With r2SCAN+rVV10, we obtain for InGaHfCl6 (P312) an indium 5s occupation number per atom of 1.9, an occupied In 5s band center relative to the valence band maximum of -1.93 eV, an indium 5p occupation number per atom of 0.7, a gallium 4s occupation number per atom of 2.0, an occupied Ga 4s band center relative to the valence band maximum of -2.51 eV and a gallium 4p occupation number per atom of 0.8.

With r2SCAN+rVV10, we obtain for Hf3Se2 (I4/mmm) a hafnium 5d occupation number per atom of 3.1, a mean energy of the filled hafnium 5d states measured from the Fermi level of -2.29 eV, a selenium 4p occupation number per atom of 4.5 and a mean energy of the filled selenium 4p states measured from the Fermi level of -4.63 eV.

Calculations on TiTaTe4 (C2/m) with r2SCAN+rVV10 yield a titanium 3d occupation number per atom of 2.9, a mean energy of the filled titanium 3d states measured from the Fermi level of -2.34 eV, a tantalum 5d occupation number per atom of 4.0, a mean energy of the filled tantalum 5d states measured from the Fermi level of -2.97 eV, a tellurium 5s occupation number per atom of 1.8 and a mean energy of the filled tellurium 5s states measured from the Fermi level of -11.54 eV.

With r2SCAN+rVV10, we obtain for NaDySe2 (R-3m) a dysprosium 5d occupation number per atom of 1.8, a selenium 4p occupation number per atom of 4.9 and an occupied Se 4p band center relative to the valence band maximum of -1.71 eV.

With r2SCAN meta-GGA, we obtain for Ba3Rh2Ga9 (Immm) a barium 5p occupation number per atom of 5.9, a mean energy of the filled barium 5p states measured from the Fermi level of -13.70 eV, a rhodium 4d occupation number per atom of 8.5, a mean energy of the filled rhodium 4d states measured from the Fermi level of -2.27 eV, a gallium 4s occupation number per atom of 1.2 and a mean energy of the filled gallium 4s states measured from the Fermi level of -6.20 eV.

With r2SCAN meta-GGA, we obtain for PtIn5 (I4/mcm) a platinum 5d occupation number per atom of 9.0, a mean energy of the filled platinum 5d states measured from the Fermi level of -3.81 eV, an indium 5s occupation number per atom of 1.1, a mean energy of the filled indium 5s states measured from the Fermi level of -5.45 eV, an indium 5p occupation number per atom of 1.9 and a mean energy of the filled indium 5p states measured from the Fermi level of -3.83 eV.

Calculations on Ca2BN2Cl (Pnma) with r2SCAN meta-GGA yield a boron 2p occupation number per atom of 1.5, an occupied B 2p band center relative to the valence band maximum of -2.56 eV, a nitrogen 2p occupation number per atom of 4.5, an occupied N 2p band center relative to the valence band maximum of -1.84 eV, a chlorine 3p occupation number per atom of 5.7 and an occupied Cl 3p band center relative to the valence band maximum of -3.60 eV.

Calculations on TiCuGaAl (Pmmm) with r2SCAN meta-GGA yield a gallium 4p occupation number per atom of 2.5, a mean energy of the filled gallium 4p states measured from the Fermi level of -3.50 eV, an aluminum 3p occupation number per atom of 2.3 and a mean energy of the filled aluminum 3p states measured from the Fermi level of -3.73 eV.

Calculations on WIr2Zn2 (Cmmm) with r2SCAN meta-GGA yield a tungsten 5d occupation number per atom of 4.9, a mean energy of the filled tungsten 5d states measured from the Fermi level of -3.37 eV, an iridium 5d occupation number per atom of 8.1, a mean energy of the filled iridium 5d states measured from the Fermi level of -3.23 eV, a zinc 3d occupation number per atom of 10 and a mean energy of the filled zinc 3d states measured from the Fermi level of -7.35 eV.

With r2SCAN meta-GGA, we obtain for Ti4Bi2N (I4/mmm) a titanium 3d occupation number per atom of 2.9, a mean energy of the filled titanium 3d states measured from the Fermi level of -1.89 eV, a bismuth 6s occupation number per atom of 1.7, a mean energy of the filled bismuth 6s states measured from the Fermi level of -11.79 eV, a bismuth 6p occupation number per atom of 3.8 and a mean energy of the filled bismuth 6p states measured from the Fermi level of -3.44 eV.

With r2SCAN meta-GGA, we obtain for Zr10GeSb6 (P-31m) an antimony 5s occupation number per atom of 1.5, a mean energy of the filled antimony 5s states measured from the Fermi level of -10.50 eV, an antimony 5p occupation number per atom of 3.5 and a mean energy of the filled antimony 5p states measured from the Fermi level of -3.91 eV.

With r2SCAN meta-GGA, we obtain for Ru3Ga2Ge (Cmmm) a ruthenium 4d occupation number per atom of 7.5, a mean energy of the filled ruthenium 4d states measured from the Fermi level of -2.21 eV, a gallium 4s occupation number per atom of 1.0, a mean energy of the filled gallium 4s states measured from the Fermi level of -7.56 eV, a gallium 4p occupation number per atom of 2.0 and a mean energy of the filled gallium 4p states measured from the Fermi level of -4.15 eV.